| Formula | Case | Theory | Remark | log10 of the equilibrium fractional coverage by the intact molecule at 250 °C, ignoring reactions |
|---|---|---|---|---|
| Ru(0001) (clean surface) | 1,2-ethanedithiol adsorbed, 1.01 nm² cell, gas at 10 Pa | transition-state theory on rev-vdW-DF2//r²SCAN+rVV10 | this method missed its lab check on desorption | 0.0 |